DFT results

Crystal, Symmetry, System, Theory, Remark, Result
VRu, -, "(110) surface slab, about 13 Å thick, with platinum in place of the outermost ruthenium", vdW-DF-cx, -, WF 5.14 eV
Bi2O2Se (bismuth oxyselenide), "I4/mmm, tetragonal", "Ga-on-Bi substitution, sublattice concentration 1/10", HSE, -, calculated max. energy gap near E_F 1.259 eV; calculated ε(lowest unoccupied) − ε(highest occupied) 1.259 eV
KMgH9C2O10, P-1, "neutral Li interstitial, 46-atom cell, from the pure elements", r²SCAN, -, E_form 1.01 eV
Ti4GeSi(101) surface, "P4/mcc, tetragonal", film 9.6 angstroms in thickness, optB86b-vdW, doubtful: it includes the strain energy of another functional's geometry, surface formation energy 2.20 J m-2